DFT results

formula	space group	system	functional	remark	result
(011) dinickel silicide surface	Pnma	outer planes as cut: Ni2/Si2/Si2/Ni2 at depths of 0.0/0.2/1.1/1.2 Å, axes: 5.0 × 3.7 × 7.0 Å	rev-vdW-DF2	not checked against measurements	surface energy (at mid-range chemical potentials) 2.27 J/m2; surface energy (Si-poor limit) 2.44 J/m2; surface energy (Si-rich limit) 2.10 J/m2
reaction [Co(H2O)6]²⁺ + C4H4O4²⁻ ⇌ [Co(C4H4O4)(H2O)5] + H2O in aqueous solution	-	ligand, in any protonation state: succinate	r²SCAN-D4/SMD//B3LYP-D4 with 12 explicit outer waters	the same calculation in ωB97M-V/SMD missed its lab check; the method's mean absolute error on like measurements is 1.9 log units	common logarithm of the equilibrium binding constant at 25 °C 6.8
AlCu	C2/m	0.2 at.% excess Cu, cell with β = 125°	r²SCAN + dilute-defect thermodynamics	this method missed its lab check on diffusion in compounds; a lower path may exist	total effective activation energy Qa for diffusion parallel to the a axis by the Al antisite/vacancy defect pair at 300 °C, sum of formation and migration terms 2.98 eV; total effective activation energy Qa for diffusion parallel to the a axis by the Cu antisite/vacancy defect pair at 300 °C, sum of formation and migration terms 2.27 eV
single Nb atom on freestanding 1H-MoS2 monolayer with one S vacancy in the top S layer	-	where it lands from above	r²SCAN+rVV10	-	Bader charge on the Nb atom 0.96 e; Hirshfeld magnetic moment of Nb 0.94 Bohr magnetons; M_tot 1 Bohr magnetons; distance of closest approach between Nb and Mo atoms 2.62 Å; distance of closest approach between Nb and S atoms 2.69 Å
reaction in water in which peracetic acid oxidizes the Si–Si bond of Si(SiH3)(OH)F–SiH3 (a molecular model of silicon)	-	3 further explicit waters, etchant at 1 mol/L, multistep oxidation	PBE0-D3(BJ)/SMD//B3LYP-D4	this method missed its lab check; the change with temperature is unreliable	log10 of the pseudo-first-order Eyring rate constant per bond in s⁻¹ at 80 °C and 1 mol/L etchant 3.7
alpha-quartz GeO2	P3121	B on Ge's site	r2SCAN meta-GGA	-	N_unpaired (q = +1) 0.0; N_unpaired (q = 0) 1; N_unpaired (q = -1) 0.0
gaseous CClBr	-	name: bromochloromethylene	ωB97X-D3(BJ)	-	Hirshfeld charge q(C) -0.08 e; Hirshfeld charge q(Cl) 0.05 e; Hirshfeld charge q(Br) 0.03 e
amorphous In-Ga-Zn oxide (In:Ga:Zn = 4:2:3)	-	O atom (neighbours Ga at 1.93 Å (which has 5 O), Zn at 2.02 Å (5 O), In at 2.24 Å (6 O), In at 2.26 Å (6 O)), defect-free, quenched sample 2, 1 eV broadening, energy scale calibrated to ZnO's measured peak	LAK with a full core hole on r²SCAN geometries	not checked against measurements; a learned potential made the glass	σ_peak (O K-edge absorption, 1st of 2 peaks) 0.94 Mb; maximum cross-section σ_max of O K-edge absorption peak 2 of 2 0.84 Mb